First-principles data

According to HISS, the ZnMoN2 (11-20) surface in P6_3/mmc, #194 (4.3 Å film) has a computed smallest direct gap of 1.185 eV.
According to MACE-MPA-0 (machine-learned potential), the TlFeSe2 (100) surface in C2/m, #12 (5.1 Å film) has a surface energy σ of 0.15 J/m².
At the r2SCAN+D3(BJ) level, tellurium replacing tantalum (Te_Ta) in lanthanum tantalate in Cmc2_1, #36 (1 in 4) shows an energy of substitution of 8.16 eV.
According to PET-OMat-S (machine-learned potential), Y5CuIn4 in P4/mmm has an elastic modulus C44 of 41.39 GPa, a Poisson's ratio (Hill) of 0.284, an isotropic aggregate VP of 3.924 km s⁻¹, a shear sound speed (polycrystalline) of 2.155 km s⁻¹ and a Debye temperature ΘD from the average sound velocity of 242.9 K.
At the vdW-DF3-opt2 level, the K3Sb2 (110) surface in C2/c, #15 (6.4 Å film) shows an E_vac − EF of 2.02 eV.
According to DFT-r2SCAN, a (110)-oriented film of YAu2In (about 7 Å thick, with Ag for the outermost Au) has an E_vac − EF of 3.97 eV.
At the DFT-HSE06 level, beryllium replacing magnesium (Be_Mg) in layered hexagonal MgMoN2 (1 in 8) shows a computed maximum gap around the Fermi energy of 1.153 eV and a computed HOMO-LUMO energy gap ΔEHL of 1.153 eV.
According to DFT-PBEsol, the Co4Ni3 (100) surface in Immm, #71 (6.1 Å film) has an average DOS within approximately ±0.2 eV of the Fermi level of 1.142 states/eV per atom, a spin polarization near EF of -66.34 % and a largest on-site spin moment of 1.908 μB.
At the DFT-PBEsol level, Rh3Pt4 in Fmmm shows a V/N of 14.4 A^3/atom.
According to MACE-MPA-0 (machine-learned potential), the (110) surface of BaSr4Ca8 in C2/m (15.5 Å film) has a surface energy σ of 0.41 J/m².
According to DFT-PBEsol, indium replacing zinc (In_Zn) (site 1 of 4) in BeZn7Te8 in Amm2, #38 (1 in 14) has an energy of substitution of 1.31 eV.
At the DFT (LDA) level, BaAgCuSeS in C2/m shows a V/N of 21.4 A^3/atom.
At the DFT-r2SCAN level, the fluorite protactinium dioxide (110) surface (3.8 Å film) shows a mean nearest-neighbor separation of 2.132 Å, a film thickness (nucleus to nucleus) of 1.911 Å and a smallest interatomic separation of 2.132 Å.
At the optB88-vdW level, the TaW2MoP4 (11-20) surface in P-6m2, #187 (8.1 Å film) shows a computed band gap Eg of 0.00 eV.
At the DFT-HSE06 level, neutral copper on the yttrium site (Cu_Y) in LaYCu2O2Te2 in P4mm, #99 (32-atom cell) (remark: doubtful: the moment doesn't fit the electron count, so bands are partly filled on this k-mesh) shows a computed maximum gap around the Fermi energy of 1.922 eV, a computed HOMO-LUMO energy gap ΔEHL of 0.000 eV, a net spin magnetization integrated over the cell of 1.508 μB and a largest on-site spin moment of 0.164 μB.
At the DFT-PBEsol level, neutral interstitial hydrogen (H_i) in ZrTiGe2O8 in Cm, #8 (36-atom cell) (remark: doubtful: the moment doesn't fit the electron count, so bands are partly filled on this k-mesh) shows a net spin magnetization integrated over the cell of 0.778 μB and a largest on-site spin moment of 0.305 μB.
At the rVV10 level, Ta3NbMoS10 in R3m shows an average DOS within approximately ±0.4 eV of the Fermi level of 0.552 states/eV per atom.
At the PET-OMat-S (machine-learned potential) level, Fe9Al2Ga in Immm, #71 shows a VRH shear modulus G of 45.28 GPa, an isotropic Young's modulus in the Voigt–Reuss–Hill (VRH) scheme of 121.0 GPa, a highest Γ-point phonon frequency of the simulation cell of 362.8 cm-1, a ΔH_mix relative to Fe3Ga (Fm-3m) and Fe3Al (Fm-3m) of -1.020 meV per atom, a Poisson's ratio (Hill) of 0.336 and an isotropic aggregate VP of 4.989 km s⁻¹.
According to HISS+SOC, the Mg2HgZnS4 (100) surface in I-42m, #121 (14.2 Å film) has an IP of 6.83 eV.
At the DFT-HSE06 level, the (100) surface of YRhAu2 in I4/mmm (4.0 Å film) shows an E_vac − EF of 3.68 eV.
At the DFT-HSE06 level, Cd6S5O in R3 shows a mass density of 4.948 g/cc, a mean nearest-neighbor separation of 2.408 Å, a lattice constant a of 7.064 Å, a cell parameter along the c axis of 19.82 Å, an average distance from O to its 4 nearest neighbors of 2.250 Å and an average distance from S to its 4 nearest neighbors of 2.548 Å.
At the GAM level, the Sc4SiTe3 (100) surface in I4/mmm, #139 (11.4 Å film) shows an average DOS within approximately ±0.2 eV of the Fermi level of 0.517 states/eV per atom.
According to DFT-HSE06, the neutral scandium vacancy (V_Sc) in Sc3SiC in Pm-3m, #221 (40-atom cell, from the pure elements) (remark: doubtful: it includes the strain energy of another functional's geometry) has a ΔEf of 2.28 eV.
According to AM05, Pb substituting for Pt in Pt in Fm-3m (1 in 27) has an average DOS within approximately ±0.4 eV of the Fermi level of 1.389 states/eV per atom.